{"compound": "AgCsF6Hf", "space_group": "P312", "system": "+4.5% shear strain between [1-100] and [11-20]", "method": "HSE06", "computed band gap [eV]": 5.44}
{"compound": "AuGaLaMg", "space_group": "F-43m", "method": "PBEsol", "remark": "doubtful", "density of states within about 0.2 eV of the Fermi level [states/eV per atom]": 0.465}
{"compound": "BaMn2Sn2", "space_group": "I4/mmm", "system": "+0.75% shear strain between [100] and [001]", "method": "PBEsol", "remark": "doubtful: a reported test of magnetic order or of stability may not show what is said of it", "lowest optical phonon at the zone centre (negative if imaginary) [cm⁻¹]": 27.75}
{"compound": "AlCuPd2", "space_group": "Fm-3m", "method": "r2SCAN+rVV10", "formation energy [eV per atom]": -0.63}
{"compound": "AgAu6Li", "space_group": "Cmmm", "system": "-0.75% uniaxial strain along [010]", "method": "r2SCAN", "lowest optical phonon at the zone centre (negative if imaginary) [cm⁻¹]": 51.47}
{"compound": "LuN2Sc", "space_group": "Cmmm", "method": "HSEsol+SOC", "computed smallest direct gap [eV]": 0.756}
{"compound": "YSi2", "space_group": "P6/mmm", "system": "+2.4% uniaxial strain along [1-100]", "method": "HSE06", "remark": "without LO-TO splitting", "highest zone-center phonon frequency [cm⁻¹]": 472}
{"compound": "InAl3AsSb3", "space_group": "R3m", "system": "on the lattice of InAl3PSb3", "method": "PBEsol", "computed band gap [eV]": 0.56}
{"compound": "MgBe2S3", "space_group": "Cc", "method": "r2SCAN", "computed smallest direct gap [eV]": 3.860}
{"compound": "ordered Cd0.5Zn0.5S0.25Te0.5Se0.25", "space_group": "Pm", "method": "PBEsol", "shear modulus (Hill average) [GPa]": 19.44, "Young's modulus (Hill average) [GPa]": 51.84, "highest zone-centre vibration of the computed cell [cm⁻¹]": 271.6, "energy of mixing from Cd2Zn2STe3 and Cd2Zn2SSe3 in the Amm2 structure [meV/atom]": 14.19, "Poisson's ratio (Hill average)": 0.333, "longitudinal speed of sound in a polycrystal [km/s]": 3.748}
{"compound": "LaYCu2O6", "space_group": "R32", "method": "LDA", "remark": "doubtful: the cell and its end members may not have kept one structure", "energy of mixing from LaCuO3 and YCuO3 in the R-3c structure [meV/atom]": 13.17}
{"compound": "ordered NaCd0.5Zn0.5P", "space_group": "P-6m2", "method": "r2SCAN", "formation energy [eV per atom]": -0.43}
{"compound": "AuErY2Zn2", "space_group": "P-3m1", "method": "HSE06", "remark": "doubtful", "volume [Å³ per atom]": 22.9}
{"compound": "PtS4Se2Sn2", "space_group": "C2/m", "system": "+0.5% biaxial strain in the (100) plane", "method": "rVV10", "volume [Å³ per atom]": 23.4}
{"compound": "RhCu2Al3", "space_group": "P4/mmm", "method": "HSE06", "density of states within about 0.2 eV of the Fermi level [states/eV per atom]": 0.282}
{"compound": "BaZnO2", "space_group": "Cmcm", "system": "+2% biaxial strain in the (010) plane", "method": "PBEsol+D3(BJ)", "computed smallest direct gap [eV]": 2.284}
{"compound": "BiLuO6Sr2", "space_group": "C2/m", "method": "r2SCAN0", "computed smallest direct gap [eV]": 4.839}
{"compound": "AgPdScY", "space_group": "Amm2", "method": "PBEsol", "volume [Å³ per atom]": 20.8}
{"compound": "ordered Ba2In1.5Ga1.5Si", "space_group": "Imm2", "method": "PET-OMat-S (machine-learned potential)", "volume [Å³ per atom]": 31.3}
{"compound": "ordered In0.5Ga0.5AlO3", "space_group": "R-3", "method": "PET-OMAD-S (machine-learned potential)", "bulk modulus [GPa]": 169}
{"compound": "ordered SnS0.25Se0.75", "space_group": "R-3m", "system": "-3.6% uniaxial strain along [1-100]", "method": "LDA", "volume [Å³ per atom]": 24.7}
{"compound": "CeHIO", "space_group": "R-3m", "method": "rVV10", "lowest optical phonon at the zone centre (negative if imaginary) [cm⁻¹]": 45.58}
{"compound": "CuGeP2", "space_group": "I-42d", "system": "+2% biaxial strain in the (001) plane, other dimensions held", "method": "PBEsol", "density of states within about 0.2 eV of the Fermi level [states/eV per atom]": 0.503, "energy relative to the unstrained cell [meV/atom]": 8.736, "mean in-plane stress, positive in tension [GPa]": 3.642}
{"compound": "Ag2CdPt", "space_group": "P4mm", "method": "PBEsol", "elastic constant C13 [GPa]": 121.8, "elastic constant C33 [GPa]": 160.5, "elastic constant C44 [GPa]": 61.91, "Drude plasma energy (mean over directions) [eV]": 7.066, "Drude plasma energy (in the basal plane) [eV]": 6.987, "Drude plasma energy (along c) [eV]": 7.221}